First-principles data

With CHGNet 0.3.0 (machine-learned potential), we obtain for YNiB2 in Amm2 (ε_[100] = +2.25%, uniaxial) (remark: without LO-TO splitting) a top zone-centre optical mode of 902 1/cm.